Sr3Rh2Ga4 (C2/m) | DFT (r2SCAN) | real part of the dielectric function at 633 nm: -4.3 | imaginary relative permittivity (2nk) at 633 nm: 17
CuAu6In2 (P42/mnm) | DFT (r2SCAN) | real part of the dielectric function at 633 nm: -18 | imaginary relative permittivity (2nk) at 633 nm: 13